Simulation summary

1. two-atom system of uncharged P and Ar in free space, lowest electronic state found, unrestricted calculation: scalar-relativistic MP2 (remark: unlike r2SCAN's) 2M_S at R = 0.15 Å 1, 2M_S at R = 0.9 Å 1, 2M_S at R = 2.2 Å 3
2. two-atom system of uncharged P and Rh in free space, lowest electronic state found, unrestricted calculation: scalar-relativistic CCSD(T) (remark: unlike r2SCAN's) 2M_S at R = 0.7 Å 0.00, 2M_S at R = 1.3 Å 0.00, 2M_S at R = 2 Å 0.00
3. an isolated pair of neutral Y and Au atoms, lowest electronic state found, spin-unrestricted: scalar-relativistic r2SCAN 2M_S at R = 0.35 Å 2, 2M_S at R = 0.4 Å 2, 2M_S at R = 0.45 Å 4, 2M_S at R = 0.5 Å 4, 2M_S at R = 0.6 Å 4, 2M_S at R = 0.7 Å 2
4. two-atom system of uncharged Sc and Cu in free space, lowest electronic state found, unrestricted calculation: scalar-relativistic r2SCAN 2M_S at R = 2 Å 2, 2M_S at R = 2.2 Å 2